Computed values

| Compound | System | Theory | Remark | Standard-state Gibbs free energy change (25 °C) [kJ/mol] |
|---|---|---|---|---|
| aqueous conversion of [Zn(OH)(H2O)5]⁺ (octahedral, singlet) to [Zn(OH)(H2O)3]⁺ (tetrahedral, singlet) | equation balanced using liquid H2O | LC-ωPBE-D3(BJ)/SMD//B3LYP-D4 with no outer waters | not checked against measurements | -9.9 |
| aqueous conversion of [VCl2(OH)(H2O)3]⁺ (octahedral, doublet) to [VCl2(OH)(H2O)2]⁺ (trigonal bipyramidal, doublet) | equation balanced using liquid H2O | LC-ωPBE-D3(BJ)/SMD//B3LYP-D4 with no outer waters | not checked against measurements | 22.3 |
| aqueous conversion of [Hg(C3H3O4)(OH)(H2O)2] (seesaw, singlet, ligand bound by 1 carboxyl O, protonated at carboxyl O) to [Hg(C3H3O4)(OH)(H2O)3] (square pyramidal, singlet, ligand bound by 1 carboxyl O, protonated at carboxyl O) | balanced by liquid water; ligand, in any protonation state: malonate | ωB97M-V/SMD//B3LYP-D4 with 12 explicit outer waters and a learned potential's vibrations | not checked against measurements; unsure by about 10 kJ/mol | 19.0 |
| aqueous conversion of [Mg(SO4)(H2O)5] (octahedral, singlet, ligand bound by 1 sulfuryl O) to [Mg(SO4)(H2O)4] (octahedral, singlet, ligand bound by 2 sulfuryl O) | balanced by liquid water; ligand, in any protonation state: sulfate | LC-ωPBE-D3(BJ)/SMD//B3LYP-D4 with no outer waters | not checked against measurements | 6.4 |
| aqueous conversion of [Co(H2O)6]²⁺ (octahedral, quartet) to [Co(H2O)5]²⁺ (trigonal bipyramidal, quartet) | equation balanced using liquid H2O | ωB97M-V/SMD//B3LYP-D4 with no outer waters | not checked against measurements | 27.5 |
| aqueous conversion of [Co(C3H2O4)(H2O)4]⁺ (octahedral, singlet, ligand bound by 2 carboxyl O) to [Co(C3H3O4)(OH)(H2O)4]⁺ (octahedral, quintet, ligand bound by 1 carboxyl O, protonated at carboxyl O) | balanced by liquid water; ligand, in any protonation state: malonate | LC-ωPBE-D3(BJ)/SMD//B3LYP-D4 with no outer waters | not checked against measurements | 50.9 |
| aqueous conversion of [Zr(C3H2O4)2(H2O)4] (square antiprismatic, singlet, ligand bound by 4 carboxyl O) to [Zr(C3H2O4)2(H2O)3] (capped trigonal prismatic, singlet, ligand bound by 4 carboxyl O) | balanced by liquid water; ligand, in any protonation state: malonate | PBE0-D3(BJ)/SMD//B3LYP-D4 with no outer waters | not checked against measurements | -11.8 |
| aqueous conversion of [Hf(NO3)(OH)3(H2O)3] (capped octahedral, singlet, ligand bound by 1 O) to [Hf(NO3)(OH)3(H2O)] (octahedral, singlet, ligand bound by 2 O) | balanced by liquid water; ligand, in any protonation state: nitrate | LC-ωPBE-D3(BJ)/SMD//B3LYP-D4 with no outer waters | not checked against measurements | -25.6 |
| aqueous conversion of [NbOF3(H2O)2] (distorted octahedral, singlet) to [NbOF3(H2O)3] (pentagonal bipyramidal, singlet) | equation balanced using liquid H2O | LC-ωPBE-D3(BJ)/SMD//B3LYP-D4 with no outer waters | not checked against measurements | 33.1 |
| aqueous conversion of [Cu(CH4N2S)(H2O)3]⁺ (distorted tetrahedral, singlet, ligand bound by 1 S) to [Cu(CH4N2S)(H2O)2]⁺ (T-shaped, singlet, ligand bound by 1 S) | balanced by liquid water; ligand, in any protonation state: thiourea | LC-ωPBE-D3(BJ)/SMD//B3LYP-D4 with no outer waters | not checked against measurements | -8.9 |
| aqueous conversion of [Cu(C6H5N3)(H2O)2]⁺ (distorted T-shaped, singlet, ligand bound by 1 ring N, protonated at ring N) to [Cu(C6H5N3)(H2O)]⁺ (linear, singlet, ligand bound by 1 ring N, protonated at ring N) | balanced by liquid water; ligand, in any protonation state: benzotriazole | r2SCAN-D4/SMD//B3LYP-D4 with no outer waters | not checked against measurements | 7.0 |
| octahedral-to-trigonal-bipyramidal coordination change from singlet [CdCl(H₂O)₅]⁺ to singlet [CdCl(H₂O)₄]⁺ in water | equation balanced using liquid H2O | r2SCAN-D4/SMD//B3LYP-D4 with no outer waters | not checked against measurements | 5.5 |
| aqueous conversion of [Cu(C7H5O2)(H2O)5]⁺ (octahedral, doublet, ligand bound by 1 carboxyl O) to [Cu(C7H5O2)(H2O)3]⁺ (square pyramidal, doublet, ligand bound by 2 carboxyl O) | balanced by liquid water; ligand, in any protonation state: benzoate | LC-ωPBE-D3(BJ)/SMD//B3LYP-D4 with no outer waters | not checked against measurements | -2.9 |
| aqueous conversion of [Mn(NH3)(OH)(H2O)4]²⁺ (octahedral, quintet) to [Mn(NH3)(OH)(H2O)3]²⁺ (square pyramidal, quintet) | equation balanced using liquid H2O | PBE0-D3(BJ)/SMD//B3LYP-D4 with no outer waters | not checked against measurements | 17.9 |
| aqueous conversion of [Zn(C7H5O2)(H2O)5]⁺ (octahedral, singlet, ligand bound by 1 carboxyl O) to [Zn(C7H5O2)(H2O)3]⁺ (trigonal bipyramidal, singlet, ligand bound by 2 carboxyl O) | balanced by liquid water; ligand, in any protonation state: benzoate | PBE0-D3(BJ)/SMD//B3LYP-D4 with no outer waters | not checked against measurements | 4.4 |
| aqueous conversion of [Mn(C2H6O7P2)(H2O)4] (octahedral, sextet, ligand bound by 2 phosphoryl O, protonated at alcohol O and phosphoryl O ×2) to [Mn(C2H6O7P2)(H2O)5] (octahedral, sextet, ligand bound by 1 phosphoryl O, protonated at alcohol O and phosphoryl O ×2) | balanced by liquid water; ligand, in any protonation state: 1-hydroxyethane-1,1-diphosphonate | ωB97M-V/SMD//B3LYP-D4 with no outer waters | not checked against measurements | 22.3 |
| aqueous conversion of [Ge(C6H5O7)(OH)2(H2O)]⁻ (octahedral, singlet, ligand bound by 1 alcohol O and 2 carboxyl O, protonated at carboxyl O) to [Ge(C6H5O7)(OH)2]⁻ (square pyramidal, singlet, ligand bound by 1 alcohol O and 2 carboxyl O, protonated at carboxyl O) | balanced by liquid water; ligand, in any protonation state: citrate | ωB97M-V/SMD//B3LYP-D4 with no outer waters | not checked against measurements | 10.8 |
| aqueous conversion of [Cu(C3H4N2)2(H2O)4]²⁺ (octahedral, doublet, ligand bound by 2 ring N, protonated at ring N ×2) to [Cu(C3H4N2)2(H2O)3]²⁺ (square pyramidal, doublet, ligand bound by 2 ring N, protonated at ring N ×2) | balanced by liquid water; ligand, in any protonation state: imidazole | PBE0-D3(BJ)/SMD//B3LYP-D4 with no outer waters | not checked against measurements | -2.5 |
| aqueous conversion of [MoO2(C2H4NO2)(OH)(H2O)] (distorted octahedral, singlet, ligand bound by 1 O on N and 1 carbonyl O, protonated at amide N) to [MoO2(C2H4NO2)(OH)] (square pyramidal, singlet, ligand bound by 1 O on N and 1 carbonyl O, protonated at amide N) | balanced by liquid water; ligand, in any protonation state: acetohydroxamate | LC-ωPBE-D3(BJ)/SMD//B3LYP-D4 with no outer waters | not checked against measurements | -2.5 |
| the aqueous conversion of [V(OH)3(H2O)3] (octahedral, triplet) to [V(OH)3(H2O)2] (trigonal bipyramidal, triplet) | balanced by liquid water | ωB97M-V/SMD//B3LYP-D4 with 12 explicit outer waters and a learned potential's vibrations | not checked against measurements; unsure by about 10 kJ/mol | 19.0 |
| the aqueous conversion of [Al(C2HO4)(H2O)4]²⁺ (octahedral, singlet, ligand bound by 2 carboxyl O, protonated at carboxyl O) to [Al(C2HO4)(H2O)5]²⁺ (octahedral, singlet, ligand bound by 1 carboxyl O, protonated at carboxyl O) | balanced by liquid water; ligand, in any protonation state: oxalate | r2SCAN-D4/SMD//B3LYP-D4 with no outer waters | not checked against measurements | -5.3 |
| aqueous conversion of [ZrCl3(H2O)4]⁺ (pentagonal bipyramidal, singlet) to [ZrCl3(H2O)3]⁺ (octahedral, singlet) | equation balanced using liquid H2O | ωB97M-V/SMD//B3LYP-D4 with no outer waters | not checked against measurements | 7.0 |
| aqueous conversion of [Fe(C5HF6O2)(H2O)4]²⁺ (octahedral, sextet, ligand bound by 2 carbonyl O) to [Fe(C5HF6O2)(H2O)5]²⁺ (octahedral, sextet, ligand bound by 1 carbonyl O) | balanced by liquid water; ligand, in any protonation state: hexafluoroacetylacetonate | r2SCAN-D4/SMD//B3LYP-D4 with no outer waters | not checked against measurements | 22.9 |
| the aqueous conversion of [SnF(H2O)3]⁺ (distorted seesaw, singlet) to [SnF(H2O)4]⁺ (square pyramidal, singlet) | balanced by liquid water | LC-ωPBE-D3(BJ)/SMD//B3LYP-D4 with no outer waters | not checked against measurements | 11.9 |